Computed values

r2SCAN+rVV10 gives NiRhRu4 (P3m1) (remark: doubtful: it includes the strain energy of another functional's geometry) a formation energy of 0.07 eV/atom.

PET-MAD-S 1.6+D3(BJ) (machine-learned potential) predicts that Y2CF2 (P-3m1) has a formation energy of -2.78 eV/atom.

HSE06 gives RbCdInBr6 (P312) a formation energy of -1.26 eV/atom.

HSE06 gives V2MoGe6 (C222) (remark: doubtful: it includes the strain energy of another functional's geometry) a formation energy of -0.16 eV/atom.

r²SCAN gives CoCu3 (P-6m2) a formation energy of 0.07 eV/atom.

PET-MAD-S 1.6 (machine-learned potential) gives Sc6PtSe5 (C2/m) a formation energy of -1.73 eV/atom.

PBEsol gives Ni8Pd2Co4FeMn (Fmmm) a formation energy of 0.02 eV/atom.

HSE06 gives CuMn4S8 (F-43m) (remark: not the ground state; doubtful: it includes the strain energy of another functional's geometry) a formation energy of -0.59 eV/atom.

HSE06 predicts that Ag6RbCsTe4 (C2/m) has a formation energy of -0.48 eV/atom.

rVV10 gives CoAlCl6 (C2) a formation energy of -1.29 eV/atom.

LDA gives CaSrSb2O2Se3 (Cm) a formation energy of -1.72 eV/atom.

SevenNet-l3i5 (machine-learned potential) predicts that Sn2In3Mg (Cmmm) (remark: doubtful: it relaxed to a cell whose proportions differ from the given one's by over 8%) has a formation energy of -0.01 eV/atom.

r²SCAN gives Al6FeMnSc8 (I4/mmm) a formation energy of -0.40 eV/atom.

r²SCAN predicts that Zn8Se4TeS3 (R3m) has a formation energy of -0.83 eV/atom.

PBEsol predicts that Sn4NiPd2 (R-3m) has a formation energy of -0.40 eV/atom.

AM05 gives BaAu3Ge (P4/nmm) (remark: doubtful: it includes the strain energy of another functional's geometry) a formation energy of -0.51 eV/atom.

vdW-DF-C09 gives Hf3TiS2Se6 (C2) (remark: doubtful: it includes the strain energy of another functional's geometry) a formation energy of -1.43 eV/atom.

r²SCAN gives Sc3PtNi2 (P4/mmm) a formation energy of -0.76 eV/atom.

PBEsol gives ZrTaCSn (P-3m1) a formation energy of -0.67 eV/atom.

HSE06 gives Ir3Hf2Y2 (R-3m) (remark: doubtful: it includes the strain energy of another functional's geometry) a formation energy of -1.04 eV/atom.

rVV10 predicts that MgBi2 (C2/m) (remark: doubtful: it includes the strain energy of another functional's geometry) has a formation energy of 0.01 eV/atom.

r2SCAN+D3(BJ) gives RuTiPb2O6 (Pm) a formation energy of -1.77 eV/atom.

r²SCAN predicts that LaNiBi (F-43m) has a formation energy of -0.76 eV/atom.

PBEsol predicts that BiSc8Sb3S4 (Fmm2) has a formation energy of -1.39 eV/atom.

HSE06 gives NiCaSi3 (I4mm) (remark: doubtful: it includes the strain energy of another functional's geometry) a formation energy of -0.46 eV/atom.

PBEsol gives CdZn3S2Te2 (P3m1) a formation energy of -0.52 eV/atom.

r2SCAN+D3(BJ) predicts that MoW4S7Se3 (Cm) has a formation energy of -0.90 eV/atom.

HSE06 gives Ni4CoAu2In3 (Pm) a formation energy of -0.03 eV/atom.

vdW-DF3-opt2 predicts that Mg6S4TeSe (P1) (remark: doubtful: it includes the strain energy of another functional's geometry) has a formation energy of -1.39 eV/atom.

vdW-DF3-opt2 predicts that a 2D slab of ReWS4 (Pmmn) (1L) has a formation energy of -0.64 eV/atom.

HSE06+D3(BJ) predicts that a sheet of HfZr2Se3Te3 (Cm) (1 layer) (remark: doubtful: it includes the strain energy of another functional's geometry) has a formation energy of -1.09 eV/atom.

SevenNet-0 (machine-learned potential) predicts that ZnNiY2 (P4/mmm) has a formation energy of -0.37 eV/atom.